Computed values

r2SCAN+D4 run on NH₄H₂PBr₂ (#11) finished: net magnetic moment μ = 0.00 μ_B/atom
r2SCAN run on K9Te (P4/nmm) finished: net magnetic moment μ = 0.00 μ_B/atom
r2SCAN+D4 run on Sc2SbS3Br3 (P21/m) finished: net magnetic moment μ = 0.00 μ_B/atom
r2SCAN run on Th₂ReOs₃ (#63) finished: net magnetic moment μ = 0.00 μ_B/atom
HSE06 run on Ag₅BiSe₄ (#36) finished: calculated lowest direct bandgap = 0.83 eV
HSE06 run on K2BiScTe4 (R-3m) finished: E_f = -1.06 eV atom⁻¹
PBE run on Cs₂TlVS₄ (#121) finished: E_f = -1.00 eV atom⁻¹
r2SCAN run on Rb₃NiO₃ (#12) finished: maximum local moment m_max = 1.79 μ_B, saturation magnetic polarisation J_s = 0.00 T, magnetic energy difference ΔE = E_other − E_FM (lowest-energy other order) = -2 meV per magnetic atom
HSE06 run on Li₂MgZrO₄ (#13) finished: calculated VBM–CBM gap = 6.17 eV
r2SCAN run on RhBiAs (#14) finished: net magnetic moment μ = 0.00 μ_B/atom
r2SCAN run on CrVMoO₆ (#12) (remark: the magnetic order is undecided) finished: net magnetic moment μ = 0.11 μ_B/atom
r2SCAN run on MnTiO₄ (#109) finished: density = 4.71 g/cm3, ΔE vs. competing phases = 27 meV atom⁻¹, E_coh = 5.85 eV atom⁻¹